DFT results

formula, symmetry, functional, Im ε_inter at ħω = 3 eV, Im ε_inter at ħω = 5 eV
Ag3Ga4, P-1, r2SCAN meta-GGA, 11, 3.4